Ca3GaO (space group Pm-3m), (001) in-plane biaxial strain of -0.8%
functional: DFT (r2SCAN)
remark: doubtful: the k-mesh, or the interpolation on it, may be too coarse
cell volume per atom: 21.6 Å³ per atom